1. γ-InSe (R3m), sheet, 3 layers: rVV10 E_vac − E_VBM 5.59 eV
2. Pd4Ge4SeS3 (P1): DFT-LDA (remark: doubtful: it includes the strain energy of another functional's geometry) ΔHf -0.58 eV per atom
3. Heusler-type Mn3Si, Zn substitutional on Mn (next to 8 Mn), 1 in every 24 substituted: r²SCAN (remark: doubtful) a-axis length 5.633 Å, relative change in mean atomic volume 3.456 %
4. AuGaZr, film with its surfaces parallel to the (110) planes, around 13 angstroms thick, outermost gallium swapped out for thallium: DFT-LDA density of states within about 0.2 eV of the Fermi energy 0.653 states/eV per atom